DFT results

1. TiCoPdGa (F-43m, #216), Ni_Co center, 1 in 8: GGA-PBEsol (remark: doubtful) density of electronic states g(E) within roughly 0.4 eV on either side of the Fermi level 0.808 states/eV per atom, spin polarization ratio near the Fermi energy -6.93 %, total spin magnetic moment of the cell 4.046 Bohr magnetons, largest atomic spin magnetic moment 0.748 Bohr magnetons
2. V3Ag2 (I4/mmm, #139), Ti_V center (8-fold site), 1 in 15: MS-PBEl density of electronic states g(E) within roughly 0.4 eV on either side of the Fermi level 0.818 states/eV per atom